Simulation summary

compound & system & theory & remark & ω_max of H (harmonic) [1/cm] & Bader charge on H [e] \\
\hline
H interstitial defect in a low-density amorphous InGaZnO4 network (5.53 g cm⁻³) & q = -1, H–Ga = 1.56 Å, nearest O at 2.28 Å from H & DFT-r2SCAN & a learned potential made the glass; this method's wavenumbers just missed their lab check & 1954 & -0.44 \\